r2SCAN ΔSCF on r2SCAN+rVV10 geometries predicts that a surface C atom (bonded to 3 H; 1.3 Å below the adsorbate-free surface's top heavy atom) beside reacted atomic Cl (bonded to the surface, from which CH3 came loose) on non-crystalline SiO2 carrying 4.1 Si-CH3 terminations per nm² of surface (surface coverage 0.69 nm⁻²) (remark: its lab check passed, but had no case like this; one small patch, and a learned potential made the glass; other products may be lower; about the mean of a spin-split line) has a C 1s core ionization energy (relative to the vacuum level of the surface with no adsorbate, calibrated using one experimental peak) of 290.35 eV.